DFT results

Crystal & Symmetry & Functional & Result \\
\hline
C$_{4}$H$_{10}$Cl$_{2}$NOP & P2$_{1}$/c & r²SCAN+rVV10 & m$_{e}$* (DOS) 15 m₀; electron effective density of states (Nc) at 300 K 1.4e+21 cm⁻³; splitting between the lowest and second-lowest conduction bands 0.00 eV; hole eff. mass 4.4 m₀; hole DOS mass m$_{dh}$ 4.3 m₀; effective density of states for holes at T = 300 K 2.3e+20 cm⁻³ \\
CsFe$_{2}$S$_{3}$ & Cmcm & r²SCAN+rVV10 & m$_{e}$* (DOS) 13 m₀; electron effective density of states (Nc) at 300 K 1.2e+21 cm⁻³; spacing of the two lowest conduction bands in the spin channel of the CBM 0.00 eV; hole eff. mass 7.3 m₀; hole DOS mass m$_{dh}$ 6.8 m₀; effective density of states for holes at T = 300 K 4.4e+20 cm⁻³ \\
Sr$_{2}$YPaN$_{4}$ & P2/m & r²SCAN & m$_{e}$* (DOS) 0.58 m₀; electron effective density of states (Nc) at 300 K 1.1e+19 cm⁻³; splitting between the lowest and second-lowest conduction bands 0.16 eV; hole eff. mass 0.90 m₀; hole DOS mass m$_{dh}$ 0.99 m₀; effective density of states for holes at T = 300 K 2.5e+19 cm⁻³ \\
La2MgIrO6 & P21/c & r²SCAN & m$_{e}$* (DOS) 3.9 m₀; electron effective density of states (Nc) at 300 K 2e+20 cm⁻³; spacing of the two lowest conduction bands in the spin channel of the CBM 0.00 eV; energy separation to the opposite-spin conduction band minimum 2.67 eV; hole eff. mass 3.8 m₀; hole DOS mass m$_{dh}$ 3.6 m₀ \\
P4S5 & P21 & r²SCAN+rVV10 & m$_{e}$* (DOS) 1.8 m₀; electron effective density of states (Nc) at 300 K 6.1e+19 cm⁻³; splitting between the lowest and second-lowest conduction bands 0.02 eV; hole eff. mass 3.7 m₀; hole DOS mass m$_{dh}$ 4.7 m₀; effective density of states for holes at T = 300 K 2.6e+20 cm⁻³ \\
NaTlFe2Cl8 & C2/m & r²SCAN+U+rVV10 & m$_{e}$* (DOS) 23 m₀; electron effective density of states (Nc) at 300 K 2.8e+21 cm⁻³; spacing of the two lowest conduction bands in the spin channel of the CBM 0.00 eV; hole eff. mass 10 m₀; hole DOS mass m$_{dh}$ 9.7 m₀; effective density of states for holes at T = 300 K 7.5e+20 cm⁻³ \\
AgAlCl$_{5}$ & C2/c & r²SCAN+rVV10 & m$_{e}$* (DOS) 7.0 m₀; electron effective density of states (Nc) at 300 K 4.7e+20 cm⁻³; spacing of the two lowest conduction bands in the spin channel of the CBM 0.00 eV; hole eff. mass 7.6 m₀; hole DOS mass m$_{dh}$ 8.9 m₀; effective density of states for holes at T = 300 K 6.7e+20 cm⁻³ \\
CsHgScBr6 & P312 & r²SCAN+rVV10 & m$_{e}$* (DOS) 1.1 m₀; electron effective density of states (Nc) at 300 K 2.9e+19 cm⁻³; splitting between the lowest and second-lowest conduction bands 0.96 eV; hole eff. mass 5.9 m₀; hole DOS mass m$_{dh}$ 11 m₀; effective density of states for holes at T = 300 K 9.1e+20 cm⁻³ \\
Rb$_{2}$NaIrH$_{6}$ & Fm$\bar{3}$m & r²SCAN & m$_{e}$* (DOS) 1.2 m₀; electron effective density of states (Nc) at 300 K 3.1e+19 cm⁻³; splitting between the lowest and second-lowest conduction bands 2.89 eV; hole eff. mass 49 m₀; hole DOS mass m$_{dh}$ 48 m₀; effective density of states for holes at T = 300 K 8.4e+21 cm⁻³ \\
Sr$_{2}$NiPoO$_{6}$ & C2/m & r²SCAN+U & m$_{e}$* (DOS) 0.50 m₀; electron effective density of states (Nc) at 300 K 8.8e+18 cm⁻³; spacing of the two lowest conduction bands in the spin channel of the CBM 1.32 eV; hole eff. mass 0.89 m₀; hole DOS mass m$_{dh}$ 2.1 m₀; effective density of states for holes at T = 300 K 7.7e+19 cm⁻³ \\
RbBrCl$_{6}$ & C2/m & r²SCAN+rVV10 & m$_{e}$* (DOS) 3.9 m₀; electron effective density of states (Nc) at 300 K 2e+20 cm⁻³; splitting between the lowest and second-lowest conduction bands 0.13 eV; hole eff. mass 2.3 m₀; hole DOS mass m$_{dh}$ 3.8 m₀; effective density of states for holes at T = 300 K 1.9e+20 cm⁻³ \\
SnVSbO$_{6}$ & P$\bar{3}$1c & r²SCAN+U & m$_{e}$* (DOS) 0.33 m₀; electron effective density of states (Nc) at 300 K 4.8e+18 cm⁻³; spacing of the two lowest conduction bands in the spin channel of the CBM 0.52 eV; hole eff. mass 5.5 m₀; hole DOS mass m$_{dh}$ 13 m₀; effective density of states for holes at T = 300 K 1.1e+21 cm⁻³ \\
Ra$_{3}$TiTa$_{2}$O$_{9}$ & P$\bar{1}$ & r²SCAN+U & m$_{e}$* (DOS) 0.71 m₀; electron effective density of states (Nc) at 300 K 1.5e+19 cm⁻³; spacing of the two lowest conduction bands in the spin channel of the CBM 0.38 eV; hole eff. mass 2.9 m₀; hole DOS mass m$_{dh}$ 4.6 m₀; effective density of states for holes at T = 300 K 2.5e+20 cm⁻³ \\
C$_{12}$H$_{12}$CuN$_{10}$O$_{2}$ & P2$_{1}$/c & r²SCAN+rVV10 & m$_{e}$* (DOS) 19 m₀; electron effective density of states (Nc) at 300 K 2.1e+21 cm⁻³; spacing of the two lowest conduction bands in the spin channel of the CBM 0.00 eV; energy separation to the opposite-spin conduction band minimum 0.86 eV; hole eff. mass 32 m₀; hole DOS mass m$_{dh}$ 9.1 m₀ \\
Rb₂IrCl₄F₂ & C2/m & r²SCAN+rVV10 & m$_{e}$* (DOS) 4.6 m₀; electron effective density of states (Nc) at 300 K 2.5e+20 cm⁻³; spacing of the two lowest conduction bands in the spin channel of the CBM 1.97 eV; energy separation to the opposite-spin conduction band minimum 1.78 eV; hole eff. mass 5.7 m₀; hole DOS mass m$_{dh}$ 3.2 m₀ \\
C$_{11}$H$_{9}$BrO$_{4}$ & P2$_{1}$ & r²SCAN+rVV10 & m$_{e}$* (DOS) 6.9 m₀; electron effective density of states (Nc) at 300 K 4.5e+20 cm⁻³; splitting between the lowest and second-lowest conduction bands 0.00 eV; hole eff. mass 7.5 m₀; hole DOS mass m$_{dh}$ 6.9 m₀; effective density of states for holes at T = 300 K 4.6e+20 cm⁻³ \\
Rb$_{4}$MgBr$_{6}$ & R$\bar{3}$c & r²SCAN+rVV10 & m$_{e}$* (DOS) 0.36 m₀; electron effective density of states (Nc) at 300 K 5.5e+18 cm⁻³; splitting between the lowest and second-lowest conduction bands 1.23 eV; hole eff. mass 19 m₀; hole DOS mass m$_{dh}$ 20 m₀; effective density of states for holes at T = 300 K 2.2e+21 cm⁻³ \\
Ga$_{3}$VO$_{7}$ & R3m & r²SCAN & m$_{e}$* (DOS) 19 m₀; electron effective density of states (Nc) at 300 K 2.1e+21 cm⁻³; splitting between the lowest and second-lowest conduction bands 0.00 eV; hole eff. mass 2.5 m₀; hole DOS mass m$_{dh}$ 5.3 m₀; effective density of states for holes at T = 300 K 3.1e+20 cm⁻³ \\
Cs$_{5}$KF$_{6}$ & C2/m & r²SCAN & m$_{e}$* (DOS) 0.45 m₀; electron effective density of states (Nc) at 300 K 7.5e+18 cm⁻³; splitting between the lowest and second-lowest conduction bands 0.98 eV; hole eff. mass 3.3 m₀; hole DOS mass m$_{dh}$ 10 m₀; effective density of states for holes at T = 300 K 8.3e+20 cm⁻³ \\
Rb$_{2}$HgO$_{2}$ & I4/mmm & r²SCAN & m$_{e}$* (DOS) 3.0 m₀; electron effective density of states (Nc) at 300 K 1.3e+20 cm⁻³; splitting between the lowest and second-lowest conduction bands 1.65 eV; hole eff. mass 3.6 m₀; hole DOS mass m$_{dh}$ 7.0 m₀; effective density of states for holes at T = 300 K 4.7e+20 cm⁻³ \\
C12H18Br4 & Cc & r²SCAN+rVV10 & m$_{e}$* (DOS) 5.6 m₀; electron effective density of states (Nc) at 300 K 3.3e+20 cm⁻³; splitting between the lowest and second-lowest conduction bands 0.00 eV; hole eff. mass 12 m₀; hole DOS mass m$_{dh}$ 13 m₀; effective density of states for holes at T = 300 K 1.2e+21 cm⁻³ \\
Rb3NdTm2Se6 & C2/m & r²SCAN+rVV10 & m$_{e}$* (DOS) 1.3 m₀; electron effective density of states (Nc) at 300 K 3.9e+19 cm⁻³; splitting between the lowest and second-lowest conduction bands 0.31 eV; hole eff. mass 0.73 m₀; hole DOS mass m$_{dh}$ 1.4 m₀; effective density of states for holes at T = 300 K 4.1e+19 cm⁻³ \\
KNaS$_{2}$ & P$\bar{6}$2m & r²SCAN+rVV10 & m$_{e}$* (DOS) 1.4 m₀; electron effective density of states (Nc) at 300 K 4.2e+19 cm⁻³; splitting between the lowest and second-lowest conduction bands 0.21 eV; hole eff. mass 1.9 m₀; hole DOS mass m$_{dh}$ 3.0 m₀; effective density of states for holes at T = 300 K 1.3e+20 cm⁻³ \\
Ba$_{3}$Ta$_{2}$Se$_{9}$ & P2$_{1}$/c & r²SCAN+rVV10 & m$_{e}$* (DOS) 1.6 m₀; electron effective density of states (Nc) at 300 K 5.2e+19 cm⁻³; splitting between the lowest and second-lowest conduction bands 0.00 eV; hole eff. mass 1.3 m₀; hole DOS mass m$_{dh}$ 1.7 m₀; effective density of states for holes at T = 300 K 5.5e+19 cm⁻³ \\
C16H21NO2 & P21 & r²SCAN+rVV10 & m$_{e}$* (DOS) 5.6 m₀; electron effective density of states (Nc) at 300 K 3.3e+20 cm⁻³; splitting between the lowest and second-lowest conduction bands 0.12 eV; hole eff. mass 16 m₀; hole DOS mass m$_{dh}$ 15 m₀; effective density of states for holes at T = 300 K 1.4e+21 cm⁻³ \\
AgP$_{2}$O$_{6}$ & Cmcm & r²SCAN & m$_{e}$* (DOS) 14 m₀; electron effective density of states (Nc) at 300 K 1.3e+21 cm⁻³; spacing of the two lowest conduction bands in the spin channel of the CBM 0.00 eV; hole eff. mass 2.0 m₀; hole DOS mass m$_{dh}$ 13 m₀; effective density of states for holes at T = 300 K 1.1e+21 cm⁻³ \\
RbK₃Na₂Cl₆ & C2/m & r²SCAN+rVV10 & m$_{e}$* (DOS) 0.44 m₀; electron effective density of states (Nc) at 300 K 7.3e+18 cm⁻³; splitting between the lowest and second-lowest conduction bands 1.28 eV; hole eff. mass 4.8 m₀; hole DOS mass m$_{dh}$ 6.5 m₀; effective density of states for holes at T = 300 K 4.1e+20 cm⁻³ \\
Cs$_{2}$(OH)F & P2$_{1}$/m & r²SCAN & m$_{e}$* (DOS) 0.43 m₀; electron effective density of states (Nc) at 300 K 7e+18 cm⁻³; splitting between the lowest and second-lowest conduction bands 0.47 eV; hole eff. mass 9.1 m₀; hole DOS mass m$_{dh}$ 13 m₀; effective density of states for holes at T = 300 K 1.1e+21 cm⁻³ \\
PbMoO$_{3}$(SeO$_{3}$) & P$\bar{1}$ & r²SCAN & m$_{e}$* (DOS) 3.2 m₀; electron effective density of states (Nc) at 300 K 1.4e+20 cm⁻³; splitting between the lowest and second-lowest conduction bands 0.00 eV; hole eff. mass 2.8 m₀; hole DOS mass m$_{dh}$ 4.1 m₀; effective density of states for holes at T = 300 K 2e+20 cm⁻³ \\
Rb$_{2}$LaPmSe$_{4}$ & P2/m & r²SCAN+rVV10 & m$_{e}$* (DOS) 0.94 m₀; electron effective density of states (Nc) at 300 K 2.3e+19 cm⁻³; splitting between the lowest and second-lowest conduction bands 0.04 eV; hole eff. mass 0.92 m₀; hole DOS mass m$_{dh}$ 1.6 m₀; effective density of states for holes at T = 300 K 5e+19 cm⁻³ \\
LaBiZnFeO$_{6}$ & Pc & r²SCAN+U & m$_{e}$* (DOS) 2.6 m₀; electron effective density of states (Nc) at 300 K 1e+20 cm⁻³; spacing of the two lowest conduction bands in the spin channel of the CBM 0.21 eV; hole eff. mass 4.4 m₀; hole DOS mass m$_{dh}$ 7.0 m₀; effective density of states for holes at T = 300 K 4.6e+20 cm⁻³ \\
BiRhTe & P2$_{1}$3 & r²SCAN & m$_{e}$* (DOS) 2.8 m₀; electron effective density of states (Nc) at 300 K 1.2e+20 cm⁻³; splitting between the lowest and second-lowest conduction bands 0.00 eV; hole eff. mass 0.29 m₀; hole DOS mass m$_{dh}$ 1.5 m₀; effective density of states for holes at T = 300 K 4.7e+19 cm⁻³ \\